Calculated properties

- Cd2GeSiAs4 (I-4): HSE06 with spin-orbit coupling where it matters, at 300 K density-of-states mass of the holes in HSE06 0.29 mₑ